{"compound": "bare anatase TiO2(101)", "system": "reaction Ti(OCH3)3* + CH3OH(g) → Ti(OCH3)4* + H* (on O) at a top Ti atom (originally bonded to 5 O), lateral cell area of 1.55 nm²", "method": "ωB97M-V//r²SCAN+rVV10", "remark": "not checked against measurements; a state may be metastable", "reaction energy of the ligand's uptake [eV]": -0.59}
{"compound": "bare monoclinic HfO2(-111)", "system": "reaction Hf(hfac)2* + Hhfac(g) → Hf(hfac)3* + H* (on O) at a top Hf atom (originally bonded to 6 O), 1.31 nm² cell", "method": "ωB97M-V//r²SCAN+rVV10", "remark": "not checked against measurements; a state may be metastable; crowded by its periodic images; the last uptake includes an O atom's return to its site", "reaction energy of the ligand's uptake [eV]": 0.03}
{"compound": "amorphous HfO2 surface with an F coverage of 6.7 nm⁻²", "system": "reaction Hf(acac)2* + F* + Hacac(g) → Hf(acac)3* + HF(g) at a top Hf atom (originally bonded to 5 F and 1 O), lateral cell area of 1.19 nm²", "method": "RPBE//r²SCAN+rVV10", "remark": "not checked against measurements; a state may be metastable; crowded by its periodic images; one patch of a glass that a learned potential made; the surface is metastable, as it has a lower form", "reaction energy of the ligand's uptake [eV]": 1.37}
{"compound": "bare monoclinic ZrO2(-111)", "system": "reaction Zr* + H(Me2amd)(g) → Zr(Me2amd)* + H* (on O) (Me2amd = N,N'-dimethylacetamidinate) at a top Zr atom (originally bonded to 6 O), 1.33 nm² cell", "method": "rev-vdW-DF2//r²SCAN+rVV10", "remark": "not checked against measurements", "reaction energy of the ligand's uptake [eV]": -1.75}
{"compound": "fluorine-terminated rutile SnO2(110) at 9.3 F nm⁻²", "system": "reaction SnCl3* + F* + HCl(g) → SnCl4* + HF(g) at a top Sn atom (originally bonded to 5 O and 1 F), lateral cell area of 1.29 nm²", "method": "ωB97M-V//r²SCAN+rVV10", "remark": "not checked against measurements; a state may be metastable; sensitive to the slab's thickness; the last uptake includes an O atom's return to its site", "reaction energy of the ligand's uptake [eV]": 0.67}
{"compound": "(100)-oriented β-ZrF4 surface", "system": "reaction ZrCl3* + F* + SiCl4(g) → ZrCl4* + SiFCl3(g) at a top Zr atom (originally bonded to 6 F), lateral cell area of 1.54 nm²", "method": "r²SCAN+rVV10", "remark": "not checked against measurements; a state may be metastable", "reaction energy of the ligand's uptake [eV]": 0.26}
{"compound": "bare bixbyite In2O3(111)", "system": "reaction InCl3* + PMe3(g) → InCl3(PMe3)* at a top In atom (originally bonded to 5 O), 1.78 nm² cell", "method": "r²SCAN+rVV10", "remark": "not checked against measurements; a state may be metastable; the last uptake includes an O atom's return to its site", "reaction energy of the ligand's uptake [eV]": -0.95}
{"compound": "SiO2(101) (α-cristobalite) with 4.9 F nm⁻²", "system": "reaction Si* + F* + Hhfac(g) → Si(hfac)* + HF(g) at a top Si atom (originally bonded to 3 O and 1 F), lateral cell area of 1.63 nm²", "method": "rev-vdW-DF2//r²SCAN+rVV10", "remark": "not checked against measurements", "reaction energy of the ligand's uptake [eV]": 0.71}
{"compound": "GaF3(01-12) at its sixfold site", "system": "reaction Ga* + F* + SiCl4(g) → GaCl* + SiFCl3(g) at a top Ga atom (originally bonded to 6 F), 2.01 nm² cell", "method": "RPBE//r²SCAN+rVV10", "remark": "not checked against measurements", "reaction energy of the ligand's uptake [eV]": -0.58}
{"compound": "CuI(110)", "system": "reaction Cu(CO)* + CO(g) → Cu(CO)2* at a top Cu atom (originally bonded to 3 I), lateral cell area of 1.52 nm²", "method": "rev-vdW-DF2//r²SCAN+rVV10", "remark": "not checked against measurements; a state may be metastable; includes a rearrangement of the surface", "reaction energy of the ligand's uptake [eV]": -0.34}
{"compound": "LaF3(0001)", "system": "reaction La(NMe2)2* + F* + HNMe2(g) → La(NMe2)3* + HF(g) at a top La atom (originally bonded to 9 F), lateral cell area of 1.33 nm²", "method": "RPBE//r²SCAN+rVV10", "remark": "not checked against measurements; a state may be metastable", "reaction energy of the ligand's uptake [eV]": 2.91}
{"compound": "amorphous AlF3", "system": "reaction Al(CH3)2* + F* + CH4(g) → Al(CH3)3* + HF(g) at a top Al atom (originally bonded to 5 F), lateral cell area of 1.39 nm²", "method": "RPBE//r²SCAN+rVV10", "remark": "not checked against measurements; a state may be metastable; one site of one small amorphous model", "reaction energy of the ligand's uptake [eV]": 2.98}
{"compound": "clean Cr2O3(01-12) surface", "system": "reaction Cr* + CH3SH(g) → Cr(SCH3)* + H* (on O) at a top Cr atom (originally bonded to 5 O), lateral cell area of 1.32 nm²", "method": "r²SCAN+rVV10", "remark": "not checked against measurements", "reaction energy of the ligand's uptake [eV]": -1.60}
{"compound": "(100) crystal face of the δ form of ZnCl2", "system": "reaction Zn* + PMe3(g) → Zn(PMe3)* at a top Zn atom (originally bonded to 4 Cl), lateral cell area of 1.82 nm²", "method": "r²SCAN+rVV10", "remark": "not checked against measurements", "reaction energy of the ligand's uptake [eV]": -1.11}
{"compound": "YF3(010)", "system": "reaction Y* + F* + Hacac(g) → Y(acac)* + HF(g) at a top Y atom (originally bonded to 8 F), lateral cell area of 1.66 nm²", "method": "RPBE//r²SCAN+rVV10", "remark": "not checked against measurements", "reaction energy of the ligand's uptake [eV]": 0.75}
{"compound": "MgCl2(10-14)", "system": "reaction Mg* + NH3(g) → Mg(NH3)* at a top Mg atom (originally bonded to 5 Cl), lateral cell area of 1.56 nm²", "method": "ωB97M-V//r²SCAN+rVV10", "remark": "not checked against measurements", "reaction energy of the ligand's uptake [eV]": -1.15}
{"compound": "ZnF2(110)", "system": "reaction Zn(CH3)* + F* + Al(CH3)3(g) → Zn(CH3)2* + AlF(CH3)2(g) at a top Zn atom (originally bonded to 5 F), 1.65 nm² cell", "method": "RPBE//r²SCAN+rVV10", "remark": "not checked against measurements; a state may be metastable", "reaction energy of the ligand's uptake [eV]": 0.54}
{"compound": "LiF(100)", "system": "reaction Li* + NH3(g) → Li(NH3)* at a top Li atom (originally bonded to 5 F), lateral cell area of 1.18 nm²", "method": "RPBE//r²SCAN+rVV10", "remark": "not checked against measurements", "reaction energy of the ligand's uptake [eV]": -0.09}
{"compound": "LaCl3(10-10)", "system": "reaction La* + Cl* + Hhfac(g) → La(hfac)* + HCl(g) at a top La atom (originally bonded to 8 Cl), 1.96 nm² cell", "method": "ωB97M-V//r²SCAN+rVV10", "remark": "not checked against measurements", "reaction energy of the ligand's uptake [eV]": -0.21}
{"compound": "fluorinated α-Al2O3 (0001) surface with an F coverage of 15.3 nm⁻²", "system": "reaction Al* + F* + Zn(C2H5)2(g) → Al(C2H5)* + ZnF(C2H5)(g) at a top Al atom (originally bonded to 3 O and 3 F), lateral cell area of 1.37 nm²", "method": "rev-vdW-DF2//r²SCAN+rVV10", "remark": "not checked against measurements", "reaction energy of the ligand's uptake [eV]": 1.84}
{"compound": "clean (010) facet of β-Ga2O3", "system": "reaction Ga* + CF3COOH(g) → Ga(CF3COO)* + H* (on O) at a top Ga atom (originally bonded to 3 O), lateral cell area of 1.37 nm²", "method": "rev-vdW-DF2//r²SCAN+rVV10", "remark": "not checked against measurements; the surface is metastable, as it has a lower form", "reaction energy of the ligand's uptake [eV]": -3.01}
{"compound": "InF3(01-12)", "system": "reaction InH2* + F* + SiH4(g) → InH3* + SiH3F(g) at a top In atom (originally bonded to 6 F), 1.17 nm² cell", "method": "r²SCAN+rVV10", "remark": "not checked against measurements; a state may be metastable", "reaction energy of the ligand's uptake [eV]": 0.02}
{"compound": "β-ZrF4(100) with one added ZrF4 unit", "system": "reaction Zr* + F* + SiCl4(g) → ZrCl* + SiFCl3(g) at the added Zr atom (originally bonded to 6 F), lateral cell area of 1.54 nm²", "method": "rev-vdW-DF2//r²SCAN+rVV10", "remark": "not checked against measurements", "reaction energy of the ligand's uptake [eV]": -0.19}
{"compound": "HfF4(100) with one added HfF4 unit", "system": "reaction Hf* + F* + HI(g) → HfI* + HF(g) at the added Hf atom (originally bonded to 6 F), 1.52 nm² cell", "method": "rev-vdW-DF2//r²SCAN+rVV10", "remark": "not checked against measurements", "reaction energy of the ligand's uptake [eV]": 0.36}
{"compound": "clean MnO(100) surface", "system": "reaction Mn(acac)* + Hacac(g) → Mn(acac)2* + H* (on O) at a top Mn atom (originally bonded to 5 O), lateral cell area of 1.35 nm²", "method": "rev-vdW-DF2//r²SCAN+rVV10", "remark": "not checked against measurements; a state may be metastable; a structure isn't fully relaxed", "reaction energy of the ligand's uptake [eV]": -1.38}
{"compound": "bare wz-ZnO(10-10)", "system": "reaction Zn* + CH3OH(g) → Zn(OCH3)* + H* (on O) at a top Zn atom (originally bonded to 3 O), lateral cell area of 1.34 nm²", "method": "HSE06-D3(BJ)//r²SCAN+rVV10", "remark": "not checked against measurements; a state may be metastable", "reaction energy of the ligand's uptake [eV]": -1.21}
{"compound": "NiCl2 (10-14) with one NiCl2 unit added", "system": "reaction Ni(CH3)* + Cl* + CH4(g) → Ni(CH3)2* + HCl(g) at the added Ni atom (originally bonded to 4 Cl), lateral cell area of 1.44 nm²", "method": "RPBE//r²SCAN+rVV10", "remark": "not checked against measurements; another spin state is close in energy", "reaction energy of the ligand's uptake [eV]": 1.21}
{"compound": "CdF2(111)", "system": "reaction Cd* + F* + SiCl4(g) → CdCl* + SiFCl3(g) at a top Cd atom (originally bonded to 7 F), lateral cell area of 1.50 nm²", "method": "HSE06-D3(BJ)//r²SCAN+rVV10", "remark": "not checked against measurements", "reaction energy of the ligand's uptake [eV]": -1.34}
{"compound": "CoCl2(10-14)", "system": "reaction Co(CH3)* + Cl* + CH4(g) → Co(CH3)2* + HCl(g) at a top Co atom (originally bonded to 5 Cl), lateral cell area of 1.49 nm²", "method": "HSE06-D3(BJ)//r²SCAN+rVV10", "remark": "not checked against measurements; another spin state is close in energy; its electronic state is in doubt", "reaction energy of the ligand's uptake [eV]": 3.04}
{"compound": "Cu(111) with an adatom", "system": "reaction CuCl* + PMe3(g) → CuCl(PMe3)* at the added Cu atom (originally bonded to 3 Cu), lateral cell area of 1.37 nm²", "method": "r²SCAN+rVV10", "remark": "not checked against measurements", "reaction energy of the ligand's uptake [eV]": -1.91}